Al1 N1, pair made of a Si substitutional on Al and a Li substitutional on Al, charge 0, spin 1/2, about C1 symmetry, nucleus: Al with 4 N at 1.86 to 1.92 Å, 1.88 Å from the atom with the most spin by HSE06 hybrid DFT (remark: the isotropic part lacks core polarization) → principal ²⁷Al hyperfine coupling of smallest magnitude -26.2 MHz, ²⁷Al principal hyperfine constant Aii (middle in magnitude) -29.3 MHz, largest-magnitude principal value of the ²⁷Al hyperfine tensor -30.2 MHz
GaF₃(011̄2) with a single GaF₃ unit added, ligand transfer F* + HCl → Cl* + HF, which hands Cl to the added Ga atom (originally bonded to 6 F), surface area of 2.01 nm² per cell by rev-vdW-DF2//r2SCAN+rVV10 (remark: r2SCAN+rVV10 missed its lab check on barriers; a barrierless path may exist; a surface atom is also pulled from its site; the product has a lower form; the saddle may be that of another motion) → Ea,overall (largest rise from any state to a later one, incl. desorption) 1.22 eV
the transition state in the aqueous oxidation of the Si-H bond of Si(SiH3)3-H (a cluster model of silicon) by HOCl, 3 further explicit waters, etchant at 1 mol/L, one-step oxidation; at this point: Si-O forms, H-O forms, Si-H breaks, O-Cl breaks and H transfer by B3LYP-D4/C-PCM → internuclear distance of the scissile Si–H bond to the leaving group 1.568 Å, imaginary-mode frequency νi (magnitude) 440 1/cm, d(Si–O) of the forming bond 1.813 Å, entering group–reaction centre–leaving group angle 63 degrees
In-Ga-O in the amorphous phase (In:Ga at. ratio 1:2), O atom (bonded to 2 In and 2 Ga; 3.86 Å from the defect) at interstitial H (charge +1; as a hydroxyl; nearest metals Ga at 2.2 Å, Ga at 2.4 Å, Ga at 2.7 Å, Ga at 2.7 Å and Ga at 2.8 Å) by r2SCAN meta-GGA (remark: not checked against measurements; a learned potential made the glass; includes a lasting rearrangement of the glass; without the cell's charged background, about 0.2 eV higher per unit of positive charge; with the core hole its sign may differ) → initial-state contribution to the O 1s binding energy shift from the average over O atoms in the defect-free film -0.09 eV, change in the atom's initial-state O 1s binding energy on introducing the defect -0.05 eV
F-terminated m-ZrO₂(1̄11) (18.0 F nm⁻²), reaction Zr* + 4 F* + 3 HBr(g) → Zr vacancy + ZrFBr3(g) + 3 HF(g) at a top Zr atom (originally bonded to 6 F; already out on the surface, 6.4 Å from its lattice site), with surface reconstruction, 1.33 nm² surface cell by r2SCAN+rVV10 (remark: this method missed its lab check on which materials etch; the surface has many rebuilt forms, and lower ones may exist; the surface is metastable, as it has a lower form) → total reaction energy per atom removed 3.06 eV
2H-WSe₂ in No. 194, W vacancy, total magnetic moment 2 μB for q = 0 and 3 μB for q = -1, metastable configuration at q = 0 by DD-r2SCAN (remark: the spin is unsure; such values missed their lab check) → vertical emission energy for radiative electron capture at charge state 0 0.94 eV, vertical photoionisation energy for electron release from charge state -1 1.10 eV, vertical transition energy for radiative hole capture, initial charge state -1 0.34 eV, vertical photoionization energy for hole emission from charge state 0 0.51 eV
clean Si0.75Ge0.25(001)-2×1, strained to the lattice of Si (−1.0%), reaction Se (adatom) + Si (top layer) → Se (top layer) + Si (adatom) (an adatom's exchange into the top layer), 2.36 nm² cell by HSE06-D3(BJ)//r2SCAN+rVV10 (remark: not checked against measurements; a bare dimer is flat rather than buckled in some state; one random arrangement of the alloy) → reaction energy (negative = exothermic) 0.42 eV
Mg_Si in ZrSi₂(021) (Si termination, depth 5.6 Å), c shortest, b longest axis (c < a < b) by r2SCAN+rVV10 on rescaled rev-vdW-DF2 geometries (remark: the same calculation in rev-vdW-DF2 missed its lab check on pure metals) → ΔE_sub (Mg from Mg(s), Si to Si(s)) 1.46 eV
B atom adsorbed on the Rh(100) surface by r2SCAN+rVV10//rev-vdW-DF2 (remark: the same calculation in rev-vdW-DF2 missed its lab check) → reaction energy of formation from gaseous BH₃ and gaseous H₂ -2.52 eV
V_O defect in amorphous In-La oxide, In/La = 5/1 by HSE06 hybrid DFT (remark: a learned potential made the glass; not checked against measurements) → σ over sites of the lowest single-hop barrier for vacancy migration, charge +2 0.24 eV
diamond cubic Si in Fd-3m, Se on Si's site next to Sn on Si's site, net spin 0 μB at charge +2 and 1 μB at charge +1 by r2SCAN meta-GGA (remark: such barriers missed their lab check, and real ones can be far lower) → Eb (Marcus), electron capture, q = +2 1.65 eV, classical hole capture barrier at charge +1 from the configuration coordinate diagram 0.38 eV, Marcus activation energy for hole capture by the defect in charge state +1 0.49 eV
the gas-phase protolysis VOCl3 + N2H4 → VO(NH2NH)Cl2 + HCl by ωB97M-V//ωB97X-D3(BJ) (remark: this method missed its lab check on transition metals' reaction enthalpies) → enthalpy change of the reaction at 298 K -22.3 kJ mol⁻¹, ΔG_rxn (100 °C, 1 bar) -15.4 kJ mol⁻¹, ΔG_rxn (200 °C, 1 bar) -13.7 kJ mol⁻¹, ΔG_rxn (300 °C, 1 bar) -12.3 kJ mol⁻¹, ΔG_rxn (400 °C, 1 bar) -11.0 kJ mol⁻¹
reaction SiH₂I₂* → SiH₂I* + I* on Si-terminated TaSi₂(101̄2) precovered with 6.5 I per nm², in-plane cell area 1.53 nm² by optB88-vdW//rev-vdW-DF2 (remark: the same calculation in rev-vdW-DF2 missed its lab check on clean surfaces' barriers; the barrier may be far too high, as the path may not begin at the reactant's lowest pose; the layer rearranges into a higher form than its reference, and a lower one may exist; the search may have missed a lower arrangement of the layer; it binds differently on the clean surface) → transition-state destabilisation relative to the clean surface, both energies referenced to the gas (positive = less stable) 2.66 eV
In-Zn-O in the amorphous phase (In:Zn at. ratio 2:1), O atom (bonded to 2 In and 2 Zn; 3.75 Å from the defect) at an O vacancy holding two H (charge +2; as one H on metal and a hydroxyl; the missing O was bonded to 4 In; nearest metals In at 1.9 Å, In at 2.0 Å, In at 2.4 Å, In at 2.6 Å and In at 3.3 Å) by r2SCAN meta-GGA (remark: not checked against measurements; a learned potential made the glass; includes a lasting rearrangement of the glass; without the cell's charged background, about 0.2 eV higher per unit of positive charge; with the core hole its sign may differ) → initial-state contribution to the O 1s binding energy shift from the average over O atoms in the defect-free film 0.43 eV, change in the atom's initial-state O 1s binding energy on introducing the defect 0.01 eV
gas-phase ligand-exchange reaction TaBr₅ + SiH₂I₂ → TaBr₄I + SiH₂BrI by CCSD(T)//ωB97X-D3(BJ) (remark: not checked against measurements) → enthalpy change of the reaction at 298 K -1.2 kJ mol⁻¹
amorphous indium gallium zinc oxide with an atomic ratio of In:Ga:Zn = 1:2:1, O atom (neighbours Ga at 1.90 Å (which has 4 O), Ga at 1.94 Å (4 O), Zn at 2.11 Å (4 O), In at 2.39 Å (5 O)), quenched, defect-free, sample ID 6, 1 eV broadening applied, energy calibrant: measured ZnO peak by r2SCAN with a full core hole (remark: such values missed their lab check; a learned potential made the glass) → photon energy at which the O K-edge absorption cross section first reaches 0.25 Mb 532.51 eV, center of mass of the O K-edge XAS spectrum between 528 and 548 eV 538.50 eV, energy of the 1st of 2 peaks in the oxygen K-edge X-ray absorption spectrum 534.4 eV, energy position of oxygen K-edge XANES peak 2 of 2 538.5 eV